Task: estimate the HSE06 on r²SCAN+rVV10 geometries result for wurtzite Al0.67Sc0.33N doped with 4.17% Gd on the cation sites (stress-free, one quasi-random Al30Sc16Gd2N48 cell, uniform polarization reversal through the layered hexagonal structure) (remark: not checked against measurements).
Answer: energy barrier to polarisation reversal, ΔEb 96.6 meV per formula unit

Q: What does r²SCAN+rVV10 give for polar orthorhombic (Pca21) HfO2 with Sr on 3.12% of the cation sites and compensating vacancies on 1.56% of the O sites (stress-free, one quasi-random Hf31SrO63 cell, uniform polarization reversal through the tetragonal structure) (remark: not checked against measurements)?
A: The energy barrier to polarisation reversal, ΔEb is 75.8 meV per formula unit, the end-point energy difference of the switching path (final minus initial) at fixed dopant arrangement is 30.1 meV per formula unit and the Ps = ΔP/2 along the c axis is 49.3 μC/cm2.